{"formula": "low-density amorphous InGaZnO4 (5.24 g/cm³)", "case": "O atom (bonded to 2 In and 1 Zn; 2.88 Å from the defect) at interstitial H (charge -1; as a hydroxyl; nearest metals Zn at 2.7 Å, In at 2.7 Å, Ga at 3.0 Å, Ga at 3.1 Å and In at 3.2 Å)", "xc": "LAK on r2SCAN geometries", "remark": "such values missed their lab check; a learned potential made the glass; metals trap two of the electrons, and in HSE06 such forms are almost never as stable as charge +1; includes a lasting rearrangement of the glass", "C_Q (e²qQ/h) of ¹⁷O [MHz]": 5.16}